(11-20) surface of α-AlF3, reaction Al* + 3 F* + H2(g) → Al vacancy + AlHF2(g) + HF(g) at a top Al atom (originally bonded to 5 F), 1.39 nm² surface cell by RPBE//r2SCAN+rVV10 (remark: r2SCAN+rVV10 missed its lab check on which materials etch) → overall reaction energy per removed atom 3.66 eV